Calculated properties

| Formula | Case | Theory | Remark | Rice-Wang embrittlement energy per solute atom, signed negative for embrittlers and positive for cohesion enhancers, solute not redistributed after cleavage [eV] |
|---|---|---|---|---|
| niobium at the Σ5 (310)[001] symmetric tilt grain boundary in fcc copper | one solute atom per 0.81 nm² | PBEsol | only its sign in r2SCAN was checked against measurements | 1.72 |